Compound & System & Functional & Centre-of-mass height above the mid-plane of the sheet [Å] & Lateral distance of the center of mass from the defect center [Å] & Angle between the line from the molecule's O to its C and the normal that points away from the sheet [degrees] & Bader charge q of the molecule [e] & Minimum distance between C of the molecule and H of the sheet [Å] & Minimum distance between O of the molecule and H of the sheet [Å] \\
\hline
one CO molecule on free-standing monolayer h-BN with a 13-atom hole (the three rings about one B) whose 9 rim atoms each carry one H & in its physisorption well & r2SCAN+rVV10 & 0.90 & 0.26 & 81 & 0.00 & 2.63 & 2.64 \\